Simulation summary

- ZnSc6Se5 in C2/m, neutral vacancy on the Se sublattice (site 1 of 3), 36-atom supercell, elemental reference states: DFT (PBEsol) formation energy 4.0 eV
- MoW3S6Se2 in P-6m2, neutral vacancy on the W sublattice (next to 3 S and 3 Se), 36-atom supercell, elemental reference states: mBEEF (remark: doubtful: it includes the strain energy of another functional's geometry) formation energy 5.4 eV
- Sn2Ge11Si3 in Pm, neutral Si vacancy (next to 1 Ge, 1 Si and 2 Sn), 32-atom cell, from the pure elements: DFT-LDA (remark: doubtful) formation energy 1.5 eV
- MnLaGe in P4/nmm, neutral vacancy on the Mn sublattice, 24-atom supercell, elemental reference states: PET-OMat-S (machine-learned potential) formation energy 0.7 eV
- Ti5WC4Si2 in P3m1, neutral vacancy on the Si sublattice (next to 3 Ti and 3 W), 48-atom supercell, elemental reference states: GAM (remark: doubtful: it includes the strain energy of another functional's geometry) formation energy 3.3 eV
- PdPt3Ca2Si4 in C222, neutral Pd on the Ca site, 30-atom supercell, elemental reference states: PET-OMat-S (machine-learned potential) formation energy 2.2 eV
- La8RuIrPt2 in P2/m, neutral Ir-on-Pt antisite, 24-atom cell, from the pure elements: PET-OMat-S (machine-learned potential) formation energy 0.4 eV
- Hg2Cd3Te5 in Cm, neutral Te on the Hg site (site 2 of 2), 30-atom supercell, elemental reference states: BLYP+D3(BJ) (remark: doubtful: it includes the strain energy of another functional's geometry) formation energy 1.7 eV
- NiSrTeO6 in P312, neutral interstitial H, 27-atom supercell, elemental reference states: DFT (PBEsol) formation energy -0.6 eV
- ZrNb2C3 in Immm, neutral N interstitial, 30-atom cell, from the pure elements: HSE06 hybrid DFT (remark: doubtful: it includes the strain energy of another functional's geometry) formation energy 3.2 eV
- Ag2TcI6 in R-3, neutral Li interstitial, 36-atom cell, from the pure elements: MACE-MPA-0 (machine-learned potential) (remark: doubtful: it includes the strain energy of another functional's geometry) formation energy -1.6 eV
- AgZrHf2N in P4/mmm, neutral vacancy on the Ag sublattice, 30-atom supercell, elemental reference states: r²SCAN+SOC (remark: doubtful: it includes the strain energy of another functional's geometry) formation energy 2.9 eV
- Zn2Cd3MgO6 in Cm, neutral interstitial H, 24-atom supercell, elemental reference states: HSE06 hybrid DFT (remark: doubtful: it includes the strain energy of another functional's geometry) formation energy 0.5 eV
- CaY2ZrAs4 in P2/m, neutral Ca-on-Zr antisite, 32-atom cell, from the pure elements: PET-OMat-S (machine-learned potential) formation energy 0.8 eV
- InB4PSb4 in I-4, neutral native In interstitial, 30-atom supercell, elemental reference states: LAK (remark: doubtful: it includes the strain energy of another functional's geometry) formation energy 5.6 eV
- Ti2NbSi2C5 in P3m1, neutral vacancy on the C sublattice (next to 3 Nb and 1 Si), 30-atom supercell, elemental reference states: r²SCAN+SOC formation energy 0.9 eV
- Zn4S3Te in Cm, neutral vacancy on the Te sublattice (site 1 of 2), 32-atom supercell, elemental reference states: rev-vdW-DF2 (remark: doubtful: it includes the strain energy of another functional's geometry) formation energy 2.5 eV
- CaYAu2Ga4 in Amm2, neutral Ga vacancy (site 1 of 2), 32-atom cell, from the pure elements: BEEF-vdW (remark: doubtful: it includes the strain energy of another functional's geometry) formation energy 1.0 eV
- Pb2SeTe in I41/amd, neutral Se-on-Pb antisite, 32-atom cell, from the pure elements: DFT (PBEsol) formation energy 2.0 eV
- AlInAg6 in P4/mmm, neutral vacancy on the Ag sublattice (next to 8 Ag and 4 Al), 32-atom supercell, elemental reference states: PET-OMat-S (machine-learned potential) formation energy 0.6 eV
- Sc3RuPd2 in P4/mmm, neutral Ru vacancy, 24-atom cell, from the pure elements: MS0 (remark: doubtful: it includes the strain energy of another functional's geometry) formation energy 1.8 eV
- Cd6S5Se in C222, neutral vacancy on the Cd sublattice (next to 4 S), 24-atom supercell, elemental reference states: optB86b-vdW (remark: doubtful: it includes the strain energy of another functional's geometry) formation energy 3.9 eV
- GaSeS in P1, neutral vacancy on the Ga sublattice (next to 2 S and 2 Se), 36-atom supercell, elemental reference states: DFT (PBEsol) formation energy 2.3 eV
- L21 GaCo2Hf, neutral vacancy on the Hf sublattice, 32-atom supercell, elemental reference states: DFT (PBEsol) formation energy 3.8 eV
- ZnGaNO in Pmc21, neutral Zn-on-Ga antisite, 32-atom cell, from the pure elements: r2SCAN meta-GGA formation energy 2.6 eV
- Ti2CdC in P63/mmc, neutral Cd vacancy, 32-atom cell, from the pure elements: DFT (PBEsol) formation energy 1.9 eV
- SnSi8C in P1, neutral Sn interstitial, 30-atom cell, from the pure elements: SOGGA (remark: doubtful: it includes the strain energy of another functional's geometry) formation energy 1.5 eV
- PtAu3 in Pmmm, neutral Au vacancy (next to 10 Au and 2 Pt), 32-atom cell, Pt-rich: MACE-MPA-0 (machine-learned potential) formation energy 0.8 eV
- InGaSb2 in R3m, neutral In-on-Ga antisite (site 1 of 2), 32-atom cell, from the pure elements: HSE06 hybrid DFT (remark: doubtful: it includes the strain energy of another functional's geometry) formation energy 0.0 eV
- orthorhombic potassium niobate, neutral interstitial F, 30-atom supercell, elemental reference states: DFT (PBEsol) formation energy 0.6 eV
- Y3As2Bi in P-3m1, neutral Bi vacancy, 24-atom cell, from the pure elements: SevenNet-l3i5 (machine-learned potential) formation energy 2.1 eV
- ZnY8Te4Se3 in R-3m, neutral native Te interstitial, 32-atom supercell, elemental reference states: TM (remark: doubtful: it includes the strain energy of another functional's geometry) formation energy 0.5 eV